First-principles data

Compound; Case; Method; Remark; Result
adsorbed CN layer on N-terminated ε-phase TaN(10-11); simulation cell of 1.12 nm² in the surface plane; optB88-vdW//rev-vdW-DF2; "not checked against measurements; lies above a mixture of thinner and denser layers in rev-vdW-DF2"; mean formation energy per adsorbate (8.9 per nm², against CH4(g), NH3(g) and H2(g)) 2.10 eV
SiH-covered Si-terminated NbSi2(10-12); simulation cell of 1.53 nm² in the surface plane; rev-vdW-DF2; "not checked against measurements; the surface itself rearranges; at best metastable in rev-vdW-DF2"; mean formation energy per adsorbate (15.0 per nm², against SiH4(g) and H2(g)) -0.09 eV
Cl-covered Al3Ta(110) surface with Al termination (atomic Cl adlayer); simulation cell of 1.4 nm² in the surface plane; r2SCAN+rVV10//rev-vdW-DF2; "not checked against measurements; the surface itself rearranges; may be far too high, as forms that rebuild the surface were set aside"; mean formation energy per adsorbate (12.9 per nm², against Cl2(g)) -1.87 eV
OH(ads) on tetragonal WSi2(112), Si termination; simulation cell of 1.24 nm² in the surface plane; rev-vdW-DF2; "not checked against measurements; the surface itself rearranges"; "mean formation energy per adsorbate (7.2 per nm², against H2O(g) and H2(g)) -1.20 eV; mean formation energy per adsorbate (9.6 per nm², against H2O(g) and H2(g)) -1.14 eV; mean formation energy per adsorbate (12.1 per nm², against H2O(g) and H2(g)) -1.08 eV; mean formation energy per adsorbate (14.5 per nm², against H2O(g) and H2(g)) -0.97 eV"